Simulation summary

clean Ru(0001), Si atom (bonded to O and 3 C) of intact adsorbed SiMe3(OH), surface concentration Γ = 0.99 nm⁻²; PBEsol ΔSCF on r²SCAN+rVV10 geometries (remark: its lab check passed, but had no case like this; the hole is probably overscreened in this small cell); binding energy Eb of the silicon 2p3/2 level with respect to the Fermi energy after calibration to one experimental line 101.06 eV